Within r²SCAN+U, a (101)-oriented surface of Ba$_{2}$YFe$_{3}$O$_{8}$ [No. 123] (terminated by half a plane of O, with O and BaFe beneath) is found to have a moment within spheres of topmost atoms (Fe) of 3.62 μB.